formula	space group	system	functional	remark	result
zinc-blende InP	F-43m	Ru on In's site, in its lowest form at each charge	HSE06	-	relaxation volume (charge 0) -17.4 Å³; slope of the formation energy with tensile biaxial strain in the (001) plane (charge 0, minimum over orientations) 35 meV/%; slope of the formation energy with tensile biaxial strain in the (001) plane (charge 0, maximum over orientations) 87 meV/%; slope of the formation energy with tensile strain under uniaxial stress along [110] (charge 0, minimum over orientations) -13 meV/%; slope of the formation energy with tensile strain under uniaxial stress along [110] (charge 0, maximum over orientations) 48 meV/%
a-In–Ga–Zn–O with cation ratio In:Ga:Zn = 1:3:2	-	O atom (bonded to 2 Ga and 1 Zn at 1.85 to 2.19 Å), sample 8, generated by quenching, no defect introduced	r²SCAN	such values missed their lab check; a learned potential made the glass	quadrupole coupling C_Q of ¹⁷O -3.30 MHz; field-gradient asymmetry η 0.88